Calculated properties

CH3CH(CH3)OH adsorbed on Ru(0001) precovered with 1.3 dmbd per nm², 1.59 nm² cell, dmbd: 2,3-dimethylbutadiene
functional: RPBE//rev-vdW-DF2
remark: the same calculation in rev-vdW-DF2 missed its lab check on clean surfaces
adsorption energy E_ads (negative = bound): 0.13 eV

fluorinated HfO2(001) (monoclinic), 7.6 bridging F nm⁻², after adsorption of 5.7 HF nm⁻², removal of one surface atom as H2O(g), in-plane supercell area: 1.05 nm2
functional: rev-vdW-DF2//r2SCAN+rVV10
remark: not checked against measurements; a rebuilt layer, which a real surface needn't reach; an upper bound; the starting surface has a lower form
removal energy of the most easily removed site found, with surface species providing any ligands: 0.96 eV

P at a subsurface interstitial site of Rh(100), P in its lowest-energy position at 2.15–4.3 Å depth, 1.7 atoms nm⁻²
functional: BEEF-vdW on rescaled rev-vdW-DF2 geometries
remark: the same calculation in rev-vdW-DF2 missed its lab check on pure metals; a host atom moved far off its site
energy change on absorbing one phosphorus atom from PH3 gas, leaving 3/2 H2 in the gas phase (negative if energy is released): 0.04 eV
relative energy vs. surface P: 2.74 eV

diamond cubic Si, Na interstitial defect paired with Zn on a lattice site, charge 0, spin 1/2, about Cs symmetry, nucleus: Si with 3 Si at 2.33 to 2.41 Å, 1 Zn at 2.71 Å and 1 Na at 2.77 Å, with the most spin
functional: PBEsol on HSE06 geometries
remark: probably depends on the cell's size
net spin within the atom's Voronoi cell: 0.191 electrons